DFT results

Task: estimate the r²SCAN+rVV10 result for TlPb2LaBr8 (P2/m, monoclinic).
Answer: number of electrons in occupied 6s states per Tl atom 2.0, Tl 6s-band center vs. VBM (occupied states) -3.27 eV, number of electrons in occupied 6p states per Tl atom 0.8, number of electrons in occupied 6s states per Pb atom 2.0, Pb 6s-band center vs. VBM (occupied states) -6.75 eV and number of electrons in occupied 6p states per Pb atom 1.3